Ca2Pd4AgGa3 intermetallic (No. 115) was studied in r2SCAN meta-GGA, where its mean Bader basin volume (Ca) equals 13.9 Å³, its mean Bader basin volume (Pd) equals 22.6 Å³, its mean Bader basin volume (Ag) equals 19.9 Å³ and its mean Bader basin volume (Ga) equals 17.1 Å³. Within r2SCAN meta-GGA, WFe4Ru intermetallic (No. 216) is found to have a mean Bader basin volume (W) of 15.7 Å³, a mean Bader basin volume (Fe) of 10.8 Å³ and a mean Bader basin volume (Ru) of 16.4 Å³. the sodium neodymium dysprosium telluride Na3Nd2DyTe6 (No. 12) was studied in r2SCAN+rVV10, where its mean Bader basin volume (Na) equals 10.1 Å³, its mean Bader basin volume (Nd) equals 21.2 Å³, its mean Bader basin volume (Dy) equals 17.9 Å³ and its mean Bader basin volume (Te) equals 49.3 Å³. the yttrium copper nitride Y3CuN (No. 63) was studied in r2SCAN meta-GGA, where its mean Bader basin volume (Y) equals 18.3 Å³, its mean Bader basin volume (Cu) equals 32.4 Å³ and its mean Bader basin volume (N) equals 16.8 Å³.